DFT results

Calculations on Si dangling bond back-bonded to two N and one O near the Si2N2O/Si(001) interface (3.4 Å into the amorphous Si2N2O from interface 2, total charge 0, reaction: Si• + HF → Si-F + H) with HISS (remark: one path at one site in one model; the released atom ends up bonded, not free; an end point may not be fully relaxed; not checked against measurements) yield an energy of the final state relative to the neutral dangling bond alone and HF in the gas of -0.92 eV. Calculations on the dissociation of adsorbed CoO(Me-amd) into adsorbed CoO and adsorbed Me-amd on Co(0001) (Me-amd: N,N'-dimethylacetamidinate) with rev-vdW-DF2 (remark: the saddle has no imaginary mode on a rigid slab) yield a Co-N distance in the transition state (breaking bond) of 2.77 Å, a net Bader charge on the adsorbate in the transition state of -1.25 e and a zero-point correction to the forward barrier of -0.03 eV. With HSE06 (partly with r²SCAN force constants) + T-matrix and Boltzmann transport, we obtain for the Ir_Al defect in AlN (q = -1, S = 3/2, without phonon–carrier scattering, orientational average) (remark: the same calculation in r2SCAN missed its lab check on dopants that give free carriers; the defect's scattering is probably a little low; leaves out scattering by the defect's spin or reorientation) a threshold defect concentration (lowering the lattice thermal conductivity at 300 K by 10%) of 1.9e+18 cm⁻³ and a threshold defect concentration (lowering the lattice thermal conductivity at 300 K by 50%) of 4.3e+19 cm⁻³. With HSE06-D3(BJ)//r²SCAN+rVV10, we obtain for the etch step (*N)2(*NH)SiF + HF(g) + HF(g) → (*N)(*NH)SiF2 + *NH + HF(g) (HF breaking the Si-N back bond (to *N), with a second HF as the proton's relay) on a-Si3N4 with 4.3 NH2/nm² and 4.3 NH/nm² (1.16 nm² slab cell, reaction at the Si with starting bonds of 1.61 Å to F and 1.70, 1.78 and 1.82 Å to N, of which the 1.78 Å one is cleaved) (remark: not checked against measurements; one patch of a glass that a learned potential made; one site of one small amorphous model; the surface is metastable, as it has a lower form) a reaction energy (from the separated reactants to the separated products, at the best site found) of -2.11 eV. With r²SCAN+rVV10, we obtain for the band of the skeletal bend at C bonded to O, two Ru and W (mixed with the Ru-O stretch of O bonded to C and Ru; one mode per cell) at the reacting site after the step W(CO)5* → W(CO)4* + CO* (earlier: W(CO)6 dissociates at its bond to CO) on clean Ru(0001) (slab model with a cell area of 1.0 nm²) (remark: such values missed their lab check in r2SCAN+rVV10; the product may have lower forms) a harmonic wavenumber of 313 cm-1. Calculations on an O atom (bonded to 2 In and 1 Ga; 3.02 Å from the defect) at an O vacancy (charge +2; the missing O was bonded to 2 In and 1 Ga; nearest metals In at 2.1 Å, Ga at 2.2 Å, In at 2.5 Å, In at 2.9 Å and In at 3.1 Å) in amorphous In-Ga oxide (In:Ga = 1:2) with LAK on r²SCAN geometries (remark: such values missed their lab check; a learned potential made the glass; includes a lasting rearrangement of the glass) yield a quadrupole coupling C_Q of ¹⁷O of 5.81 MHz. Calculations on the Se_O defect in HfZrO4 (space group Cmmm) (4j site, 2 Hf + 1 Zr neighbors, d_avg = 2.10 Å, Δμ = 0 for all elements) with HSE06 (remark: an unsure finite-size correction; not checked against measurements) yield a formation energy with Fermi level at valence band top (charge +6) of -5.89 eV. Calculations on oxygen interstitial in a-InGaZnO4 (at a site where it rests at charge 0 as a peroxide ion, with O bonded to In at 2.22 Å, and O bonded to Ga at 1.92 Å, Ga at 2.08 Å, In at 2.39 Å, Fermi level at the conduction band minimum, against ½O2) with HSE06 (relaxed in HSE06) (remark: a learned potential made the glass; not checked against measurements, and a related check on crystals missed; one site in one model; a lower form exists; includes a lasting rearrangement of the glass) yield a formation energy (charge -2) of -1.11 eV. Calculations on the gas-phase protolysis MoH2(EtCp)2 + HCOOH → MoH2(EtCp)(HCOO) + EtCpH (EtCpH: 1-ethylcyclopentadiene) with ωB97M-V//ωB97X-D3(BJ) (remark: this method missed its lab check on transition metals' reaction enthalpies) yield a reaction enthalpy at 298 K of 147.7 kJ/mol, a Gibbs energy of reaction at 100 °C and 1 bar of 134.9 kJ/mol, a Gibbs energy of reaction at 200 °C and 1 bar of 131.5 kJ/mol, a Gibbs energy of reaction at 300 °C and 1 bar of 128.1 kJ/mol and a Gibbs energy of reaction at 400 °C and 1 bar of 124.7 kJ/mol. With PBEsol, we obtain for the band of the Hf-O stretch of O bonded to C and Hf (mixed with the skeletal bend at O bonded to C and Hf; one mode per cell) at the reacting site after the step O-HfCl3* + glycol → O-HfCl2(OCH2CH2OH)* + HCl (earlier: HfCl4 binds at O-H and loses Cl as HCl) on (101) surface of α-cristobalite SiO2 with 4.9 Q³ silanols/nm² (slab model with a cell area of 1.6 nm²) (remark: such values missed their lab check in r2SCAN+rVV10; another conformer than in r2SCAN+rVV10; the product may have lower forms) a harmonic wavenumber of 529 cm-1. With LAK on r²SCAN geometries, we obtain for an H atom (neighbours Zn at 1.68 Å (which has 3 O), Zn at 1.90 Å (3 O), Zn at 2.09 Å (4 O); nearest O at 2.65 and 2.95 Å) at an O vacancy holding one H (charge +1; as H on metal; the missing O was bonded to 1 Ga and 3 Zn; nearest metals Zn at 1.7 Å, Zn at 2.1 Å, Zn at 2.2 Å, Ga at 3.0 Å and Zn at 3.4 Å) in amorphous Ga-Zn oxide (Ga:Zn = 1:5) (remark: such values missed their lab check, which had only other elements; a learned potential made the glass) a quadrupole coupling C_Q of ²H of 0.054 MHz and a field-gradient asymmetry η of 0.30. With ωB97M-V/SMD//B3LYP-D4, we obtain for the breaking of the silicon-silicon bond in SiF3-Si(OH)3 (a molecular model of silicon) by the OH⁻ ion in water (3 extra explicit H2O, [etchant] = 1 M, associative pathway) (remark: this method missed its lab check) a Gibbs energy of the reactant complex relative to the separated reactants (25 °C) of -34.2 kJ/mol, a Gibbs energy of the first transition state relative to the separated reactants (Si-O forms and 2 H transfers, 25 °C) of -13.7 kJ/mol, a Gibbs energy of the intermediate relative to the separated reactants (adduct, 25 °C) of -78.6 kJ/mol, a Gibbs energy of the second transition state relative to the separated reactants (Si-Si breaks and H transfer, 25 °C) of 9.7 kJ/mol and a Gibbs energy of the product complex relative to the separated reactants (25 °C) of -213.2 kJ/mol.